Calculated properties

When MoTeO6 (space group R-3) is calculated with r2SCAN+U, the formation energy is -1.4 eV per atom. When ScFeRh2 (space group Fm-3m) is calculated with r²SCAN, the formation energy is -0.6 eV per atom. When Ag3Po (space group Pmmn) is calculated with r²SCAN, the formation energy is 0.1 eV per atom. In experiments on InN (P63mc), the formation enthalpy is -4.2 kcal/mol (298 K). When InN (space group P42/mnm) is calculated with r²SCAN, the formation energy is -0.1 eV per atom. When LaGa6 (space group P4/nbm) is calculated with r²SCAN, the formation energy is -0.4 eV per atom. We ran r²SCAN on Ba2HfSiO6 (space group Fm-3m) and found that its formation energy is -3.3 eV per atom. When RbBS2 (space group R-3c) is calculated with r²SCAN, the formation energy is -1.0 eV per atom. We ran r²SCAN on CaIr2O4 (space group Fd-3m) and found that its formation energy is -1.4 eV per atom. When AgAuAl2O4 (space group P-6m2) is calculated with r²SCAN, the formation energy is -2.1 eV per atom. We ran r²SCAN on CuV(PO4)2 (space group P21/m) and found that its formation energy is -2.1 eV per atom. We ran r²SCAN on Li2BaPt3 (space group P6/mmm) and found that its formation energy is -0.8 eV per atom. When CaSnN2 (space group R-3m) is calculated with r2SCAN+rVV10, the formation energy is -0.7 eV per atom. When B3AsP2 (space group Imm2) is calculated with HSE06+D3, the formation energy is -0.4 eV per atom. When NaCu6O8 (space group Fm-3m) is calculated with r²SCAN, the formation energy is -0.8 eV per atom. We ran r²SCAN on NiRu3Os6Cu6Zn2H2 (space group P3m1) and found that its formation energy is 0.0 eV per atom. When Cu2ZnSiS4 (space group P21/m) is calculated with r2SCAN+rVV10, the formation energy is -0.6 eV per atom.